First-principles data

With transition-state theory on RPBE//r²SCAN+rVV10, we obtain for the etch step (*Si)3Si(CH3) + HCl(g) → (*Si)2SiCl(CH3) + *SiH (HCl breaking the Si-Si back bond) on CH<sub>3</sub>-functionalized silicon (111) with a single Si-CH<sub>3</sub> bond at each outermost atom (1.15 nm² surface cell) (remark: r2SCAN+rVV10 missed its lab check on barriers) a log10 of the forward rate per vacant site (s⁻¹) from the gas at a reactant partial pressure of 1 Torr and 25 °C of -46.0, a log10 of the forward rate per vacant site (s⁻¹) from the gas at a reactant partial pressure of 1 Torr and 250 °C of -25.2 and a log10 of the forward rate per vacant site (s⁻¹) from the gas at a reactant partial pressure of 1 Torr and 600 °C of -14.0.
With transition-state theory on HSE06-D3(BJ)//r²SCAN+rVV10, we obtain for the ligand transfer F* + AlCl3 → Cl* + AlFCl2, which hands Cl to a top Si atom (originally bonded to 3 O and 1 F) on α-cristobalite SiO2(101) with 4.9 F per nm² (1.63 nm² cell) (remark: r2SCAN+rVV10 missed its lab check on barriers; a higher saddle may lie on the way; the products lie above the transition state) a base-10 logarithm of the forward rate per unoccupied site in s⁻¹, from the gas at 1 Torr, 150 °C of -2.0, a base-10 logarithm of the forward rate per unoccupied site in s⁻¹, from the gas at 1 Torr, 250 °C of -1.5, a base-10 logarithm of the forward rate per unoccupied site in s⁻¹, from the gas at 1 Torr, 350 °C of -1.1, a log10 of the rate constant (s⁻¹) from the adsorbed state at 150 °C of 1.5, a log10 of the rate constant (s⁻¹) from the adsorbed state at 250 °C of 3.5 and a log10 of the rate constant (s⁻¹) from the adsorbed state at 350 °C of 4.9.
Calculations on the reaction SiHCl3(g) → SiHCl2* + Cl* (dissociative adsorption) at the two atoms of one dimer (bare Si and bare Si) on H-terminated Si(001)-(2×1) apart from the reaction site, with one subsurface Ge atom directly below the reaction site (2.36 nm² surface cell) with transition-state theory on ωB97M-V//r²SCAN+rVV10 (remark: r2SCAN+rVV10 missed its lab check on barriers) yield a log10 of the rate in s⁻¹ per unoccupied site for gas-phase reactant at 1 Torr crossing the barrier at 400 °C of 2.5, a log10 of the rate in s⁻¹ per unoccupied site for gas-phase reactant at 1 Torr crossing the barrier at 600 °C of 2.3, a log10 of the rate in s⁻¹ per unoccupied site for gas-phase reactant at 1 Torr crossing the barrier at 800 °C of 2.2, a log10 of the rate in s⁻¹ per unoccupied site for gas-phase reactant at 1 Torr crossing the barrier at 1000 °C of 2.1, a log10 of the rate constant in s⁻¹ from the adsorbed state at 400 °C of 10.4 and a log10 of the rate constant in s⁻¹ from the adsorbed state at 600 °C of 10.7.
With transition-state theory on r²SCAN+rVV10, we obtain for the reaction SiHCl3(g) → SiHCl2* + Cl* (dissociative adsorption) at the two atoms of one dimer (bare Si and bare Si) on otherwise H-covered Si(001)-2×1, with one C atom in the nearest like top site that isn't bonded to the site (2.36 nm² cell) (remark: this method missed its lab check on barriers) a log10 of the rate in s⁻¹ per unoccupied site for gas-phase reactant at 1 Torr crossing the barrier at 400 °C of 1.9, a log10 of the rate in s⁻¹ per unoccupied site for gas-phase reactant at 1 Torr crossing the barrier at 600 °C of 1.8, a log10 of the rate in s⁻¹ per unoccupied site for gas-phase reactant at 1 Torr crossing the barrier at 800 °C of 1.8, a log10 of the rate in s⁻¹ per unoccupied site for gas-phase reactant at 1 Torr crossing the barrier at 1000 °C of 1.8, a log10 of the rate constant in s⁻¹ from the adsorbed state at 400 °C of 10.0 and a log10 of the rate constant in s⁻¹ from the adsorbed state at 600 °C of 10.4.
With transition-state theory on HSE06-D3(BJ)//r²SCAN+rVV10, we obtain for the ligand transfer F* + SiHCl(CH3)2 → Cl* + SiHF(CH3)2, which hands Cl to a top Zr atom (originally bonded to 5 F and 3 O) on fluorine-terminated m-ZrO<sub>2</sub>(-111) with a F surface density of 18.0 nm⁻² (1.33 nm² surface cell) (remark: r2SCAN+rVV10 missed its lab check on barriers; a lower path may exist; the starting site has a lower form; the surface is metastable, as it has a lower form) a base-10 logarithm of the forward rate per unoccupied site in s⁻¹, from the gas at 1 Torr, 150 °C of -10.8, a base-10 logarithm of the forward rate per unoccupied site in s⁻¹, from the gas at 1 Torr, 250 °C of -8.6, a base-10 logarithm of the forward rate per unoccupied site in s⁻¹, from the gas at 1 Torr, 350 °C of -7.2, a log10 of the rate constant (s⁻¹) from the adsorbed state at 150 °C of -7.0, a log10 of the rate constant (s⁻¹) from the adsorbed state at 250 °C of -3.3 and a log10 of the rate constant (s⁻¹) from the adsorbed state at 350 °C of -0.8.
With transition-state theory on RPBE//r²SCAN+rVV10, we obtain for the etch step (*N)2(*NH)SiH + H2O(g) → (*N)2(*NH)Si(OH) + H2(g) (H2O replacing H) on (0001) surface of β-Si<sub>3</sub>N<sub>4</sub> terminated by NH<sub>2</sub> (6.0 nm⁻²) and NH (6.0 nm⁻²) (1.50 nm² surface cell) (remark: r2SCAN+rVV10 missed its lab check on barriers) a log10 of the forward rate per vacant site (s⁻¹) from the gas at a reactant partial pressure of 1 Torr and 25 °C of -31.1, a log10 of the forward rate per vacant site (s⁻¹) from the gas at a reactant partial pressure of 1 Torr and 250 °C of -16.8 and a log10 of the forward rate per vacant site (s⁻¹) from the gas at a reactant partial pressure of 1 Torr and 600 °C of -9.0.
With transition-state theory on RPBE//r²SCAN+rVV10, we obtain for the reaction O-H* + Si2Cl6 → O-Si(SiCl3)Cl2* + HCl (first ligand exchange; SiCl3 = trichlorosilyl) on hydroxylated α-Al2O3(0001), with 15.3 bridging OH per nm² (1.37 nm² cell) (remark: r2SCAN+rVV10 missed its lab check on barriers) a log10 of the rate in s⁻¹ per unoccupied site for gas-phase reactant at 1 Torr crossing the barrier at 100 °C of -18.6, a log10 of the rate in s⁻¹ per unoccupied site for gas-phase reactant at 1 Torr crossing the barrier at 200 °C of -14.7, a log10 of the rate in s⁻¹ per unoccupied site for gas-phase reactant at 1 Torr crossing the barrier at 300 °C of -12.1 and a log10 of the rate in s⁻¹ per unoccupied site for gas-phase reactant at 1 Torr crossing the barrier at 400 °C of -10.3.
Calculations on the reaction N-H* + SiH2Cl2 → N-SiH2Cl* + HCl (first ligand exchange) on AlN (10-10) surface, NH<sub>2</sub>:Al = 1:1 and H:N = 1:1 in the top layer, NH<sub>2</sub> on Al and H on N (0.93 nm² surface cell) with transition-state theory on r²SCAN+rVV10 (remark: this method missed its lab check on barriers; a barrierless path may exist; a higher saddle may lie on the way; the saddle may be that of another motion) yield a log10 of the rate in s⁻¹ per unoccupied site for gas-phase reactant at 1 Torr crossing the barrier at 100 °C of -4.1, a log10 of the rate in s⁻¹ per unoccupied site for gas-phase reactant at 1 Torr crossing the barrier at 200 °C of -3.1, a log10 of the rate in s⁻¹ per unoccupied site for gas-phase reactant at 1 Torr crossing the barrier at 300 °C of -2.4, a log10 of the rate in s⁻¹ per unoccupied site for gas-phase reactant at 1 Torr crossing the barrier at 400 °C of -1.9, a log10 of the rate constant in s⁻¹ from the adsorbed state at 100 °C of -3.1 and a log10 of the rate constant in s⁻¹ from the adsorbed state at 200 °C of 0.5.
With transition-state theory on RPBE//r²SCAN+rVV10, we obtain for the reaction GaCl3(g) → GaCl2* + Cl* (dissociative adsorption) at the two atoms of one dimer (bare As and bare As) on clean GaAs(001)-(2×4)β2 (top-layer dimer, 2.55 nm² cell) (remark: r2SCAN+rVV10 missed its lab check on barriers) a log10 of the rate in s⁻¹ per unoccupied site for gas-phase reactant at 1 Torr crossing the barrier at 400 °C of -8.6, a log10 of the rate in s⁻¹ per unoccupied site for gas-phase reactant at 1 Torr crossing the barrier at 550 °C of -6.5, a log10 of the rate in s⁻¹ per unoccupied site for gas-phase reactant at 1 Torr crossing the barrier at 700 °C of -5.1, a log10 of the rate constant in s⁻¹ from the adsorbed state at 400 °C of -1.4, a log10 of the rate constant in s⁻¹ from the adsorbed state at 550 °C of 1.3 and a log10 of the rate constant in s⁻¹ from the adsorbed state at 700 °C of 3.2.
Calculations on the ligand transfer O* + CF4 → O-CF3* + F*, which hands F to a top Zn atom (originally bonded to 3 O) on clean w-ZnO(10-10) (1.34 nm² surface cell) with transition-state theory on RPBE//r²SCAN+rVV10 (remark: not checked against measurements) yield a base-10 logarithm of the forward rate per unoccupied site in s⁻¹, from the gas at 1 Torr, 150 °C of -27.9, a base-10 logarithm of the forward rate per unoccupied site in s⁻¹, from the gas at 1 Torr, 250 °C of -22.1 and a base-10 logarithm of the forward rate per unoccupied site in s⁻¹, from the gas at 1 Torr, 350 °C of -18.1.
With transition-state theory on HSE06-D3(BJ)//r²SCAN+rVV10, we obtain for the ligand transfer F* + SiCl4 → Cl* + SiFCl3, which hands Cl to a top Ca atom (originally bonded to 7 F) on CaF2(111) (1.52 nm² cell) (remark: r2SCAN+rVV10 missed its lab check on barriers) a base-10 logarithm of the forward rate per unoccupied site in s⁻¹, from the gas at 1 Torr, 150 °C of 3.5, a base-10 logarithm of the forward rate per unoccupied site in s⁻¹, from the gas at 1 Torr, 250 °C of 3.1, a base-10 logarithm of the forward rate per unoccupied site in s⁻¹, from the gas at 1 Torr, 350 °C of 2.8, a log10 of the rate constant (s⁻¹) from the adsorbed state at 150 °C of 8.0, a log10 of the rate constant (s⁻¹) from the adsorbed state at 250 °C of 8.9 and a log10 of the rate constant (s⁻¹) from the adsorbed state at 350 °C of 9.5.
With transition-state theory on r²SCAN+rVV10, we obtain for the reaction O-H* + WF6 → O-WF5* + HF (first ligand exchange) on hydroxylated monoclinic HfO2(001), with 7.6 bridging OH per nm² (1.06 nm² supercell) (remark: this method missed its lab check on barriers; a barrierless path may exist; other bonds change too; the saddle may be that of another motion) a log10 of the gas-surface reaction rate per available site (s⁻¹) at a reactant partial pressure of 1 Torr and 400 °C of 3.6, a log10 of the rate constant of crossing the barrier in s⁻¹ (from an intermediate, 100 °C) of -0.3, a log10 of the rate constant of crossing the barrier in s⁻¹ (from an intermediate, 200 °C) of 2.4, a log10 of the rate constant of crossing the barrier in s⁻¹ (from an intermediate, 300 °C) of 4.2 and a log10 of the rate constant of crossing the barrier in s⁻¹ (from an intermediate, 400 °C) of 5.5.
Calculations on the ligand transfer F* + GeCl4 → Cl* + GeFCl3, which hands Cl to a top Hf atom (originally bonded to 6 F) on HfF4(100) (1.52 nm² cell) with transition-state theory on HSE06-D3(BJ)//r²SCAN+rVV10 (remark: r2SCAN+rVV10 missed its lab check on barriers; the products lie above the transition state) yield a base-10 logarithm of the forward rate per unoccupied site in s⁻¹, from the gas at 1 Torr, 150 °C of -1.9, a base-10 logarithm of the forward rate per unoccupied site in s⁻¹, from the gas at 1 Torr, 250 °C of -1.5, a base-10 logarithm of the forward rate per unoccupied site in s⁻¹, from the gas at 1 Torr, 350 °C of -1.2, a log10 of the rate constant (s⁻¹) from the adsorbed state at 150 °C of 3.5, a log10 of the rate constant (s⁻¹) from the adsorbed state at 250 °C of 5.1 and a log10 of the rate constant (s⁻¹) from the adsorbed state at 350 °C of 6.2.
With transition-state theory on HSE06-D3(BJ)//r²SCAN+rVV10, we obtain for the reaction SiH3Cl(g) → SiH2Cl* + H* (dissociative adsorption) at neighbouring atoms of two dimers in one row (bare Ge and bare Ge) on clean Ge(001)-2×1 (2.56 nm² cell) (remark: r2SCAN+rVV10 missed its lab check on barriers) a log10 of the rate in s⁻¹ per unoccupied site for gas-phase reactant at 1 Torr crossing the barrier at 300 °C of 0.6, a log10 of the rate in s⁻¹ per unoccupied site for gas-phase reactant at 1 Torr crossing the barrier at 400 °C of 0.8, a log10 of the rate in s⁻¹ per unoccupied site for gas-phase reactant at 1 Torr crossing the barrier at 500 °C of 0.9, a log10 of the rate constant in s⁻¹ from the adsorbed state at 300 °C of 6.6, a log10 of the rate constant in s⁻¹ from the adsorbed state at 400 °C of 7.3 and a log10 of the rate constant in s⁻¹ from the adsorbed state at 500 °C of 7.9.
Calculations on the reaction H(g) + H* → H2(g) (abstraction by a radical) at a surface N adatom on GaN(0001)-(2×2):H with N adatoms (1.05 nm² surface cell) with transition-state theory on r²SCAN+rVV10 (remark: this method missed its lab check on barriers) yield a log10 of the rate in s⁻¹ per unoccupied site for gas-phase reactant at 1 Torr crossing the barrier at 700 °C of 4.5, a log10 of the rate in s⁻¹ per unoccupied site for gas-phase reactant at 1 Torr crossing the barrier at 900 °C of 4.7 and a log10 of the rate in s⁻¹ per unoccupied site for gas-phase reactant at 1 Torr crossing the barrier at 1100 °C of 4.9.
Calculations on the etch step CH3F(g) → CH3 (on 1 O) + F (on 2 Sr) (CH3F breaking its C-F bond) on bare (001) face of tetragonal-phase SrTiO<sub>3</sub>, terminated by a SrO plane (1.21 nm² surface cell) with transition-state theory on ωB97M-V//r²SCAN+rVV10 (remark: not checked against measurements) yield a base-10 logarithm of the forward rate per unoccupied site in s⁻¹, from the gas at 1 Torr, 25 °C of -27.4, a base-10 logarithm of the forward rate per unoccupied site in s⁻¹, from the gas at 1 Torr, 250 °C of -14.6, a base-10 logarithm of the forward rate per unoccupied site in s⁻¹, from the gas at 1 Torr, 600 °C of -7.6, a log10 of the rate constant (s⁻¹) from the adsorbed state at 25 °C of -23.8, a log10 of the rate constant (s⁻¹) from the adsorbed state at 250 °C of -8.4 and a log10 of the rate constant (s⁻¹) from the adsorbed state at 600 °C of -0.1.
With transition-state theory on rev-vdW-DF2//r²SCAN+rVV10, we obtain for the reaction PH3(g) → PH2* + H* (dissociative adsorption) at the two atoms of one dimer (bare Si and bare Si) on clean Si(001)-(2×1) with one top-layer Ga neighbour that is not bonded to the reaction site, at the nearest like site (2.36 nm² surface cell) (remark: r2SCAN+rVV10 missed its lab check on barriers) a log10 of the rate in s⁻¹ per unoccupied site for gas-phase reactant at 1 Torr crossing the barrier at 400 °C of 4.6, a log10 of the rate in s⁻¹ per unoccupied site for gas-phase reactant at 1 Torr crossing the barrier at 600 °C of 4.1, a log10 of the rate in s⁻¹ per unoccupied site for gas-phase reactant at 1 Torr crossing the barrier at 800 °C of 3.9 and a log10 of the rate in s⁻¹ per unoccupied site for gas-phase reactant at 1 Torr crossing the barrier at 1000 °C of 3.7.
With transition-state theory on RPBE//r²SCAN+rVV10, we obtain for the etch step CCl4(g) → CCl3 (near the surface, with no covalent bond to it) + Cl (on 1 Ti), where the CCl3 is held as a cation (CCl4 breaking its C-Cl bond) on adsorbate-free anatase TiO<sub>2</sub>(101) (1.16 nm² surface cell) (remark: not checked against measurements; the saddle may be that of another motion) a base-10 logarithm of the forward rate per unoccupied site in s⁻¹, from the gas at 1 Torr, 25 °C of -28.4, a base-10 logarithm of the forward rate per unoccupied site in s⁻¹, from the gas at 1 Torr, 250 °C of -15.2 and a base-10 logarithm of the forward rate per unoccupied site in s⁻¹, from the gas at 1 Torr, 600 °C of -8.0.
Calculations on the reaction O-SiH2(NEt2)* + H2O → O-SiH2(OH)* + HNEt2 (co-reactant's ligand exchange; following O-H* + SiH2(NEt2)2 → O-SiH2(NEt2)* + HNEt2; the grafted Si is bonded to one O of the surface) on non-crystalline InGaZnO<sub>4</sub> with 6.9 surface OH per nm² (1.16 nm² surface cell) with transition-state theory on r²SCAN+rVV10 (remark: this method missed its lab check on barriers; a lower path may exist; one patch of a glass that a learned potential made) yield a log10 of the rate in s⁻¹ per unoccupied site for gas-phase reactant at 1 Torr crossing the barrier at 100 °C of 0.9, a log10 of the rate in s⁻¹ per unoccupied site for gas-phase reactant at 1 Torr crossing the barrier at 200 °C of 0.9, a log10 of the rate in s⁻¹ per unoccupied site for gas-phase reactant at 1 Torr crossing the barrier at 300 °C of 0.9, a log10 of the rate in s⁻¹ per unoccupied site for gas-phase reactant at 1 Torr crossing the barrier at 400 °C of 0.9, a log10 of the rate constant in s⁻¹ from the adsorbed state at 100 °C of 1.3 and a log10 of the rate constant in s⁻¹ from the adsorbed state at 200 °C of 3.5.
With transition-state theory on RPBE//r²SCAN+rVV10, we obtain for the ligand transfer Cl* + HI → I* + HCl, which hands I to a top Ni atom (originally bonded to 5 Cl) on NiCl<sub>2</sub>(10-14) (1.44 nm² surface cell) (remark: r2SCAN+rVV10 missed its lab check on barriers; the saddle may be that of another motion) a base-10 logarithm of the forward rate per unoccupied site in s⁻¹, from the gas at 1 Torr, 150 °C of -5.0, a base-10 logarithm of the forward rate per unoccupied site in s⁻¹, from the gas at 1 Torr, 250 °C of -3.6 and a base-10 logarithm of the forward rate per unoccupied site in s⁻¹, from the gas at 1 Torr, 350 °C of -2.7.